ordered Mo$_{0.5}$W$_{0.5}$TlO$_4$ (Pmmm) by PBEsol => density of electronic states g(E) within roughly 0.4 eV on either side of the Fermi level 0.290 states/eV per atom, ΔE relative to the Immm configuration 8.004 meV atom⁻¹
Si2H7NS (Cc), -0.75% biaxial strain in the (001) plane by SCAN (remark: doubtful: the cells may differ in a second way, such as a distortion that only some of them made, so their differences needn't come from the stated change) => directionally averaged hole effective mass (harmonic mean) 1.493 m₀
LiNbRuSi (F$\bar{4}$3m) by GAM => ε$_s$ 37.3
NiCu$_6$ (C2/m) by PBEsol => lowest zone-centre optic mode frequency (negative when imaginary) 114.3 1/cm
NaBa$_2$Sr$_2$B$_3$N$_6$ (Fmmm), fixed NaSr$_2$Pb$_2$B$_3$N$_6$ cell by HSE06 => electron effective mass m* 0.38 m₀
PrPtPdIn (P63mc) by PBEsol => density of electronic states g(E) within roughly 0.2 eV on either side of the Fermi level 2.285 states/eV per atom, DOS spin polarization near E$_F$ 77.83 %, largest local magnetic moment (spin contribution) 1.901 μ_B
Rh$_5$Co (P$\bar{3}$m1) by r²SCAN => calculated E$_{gap}$ 0.00 eV
BaAg$_2$Si (R3m), fixed BaCu$_2$Si cell by HISS => calculated E$_{gap}$ 0.00 eV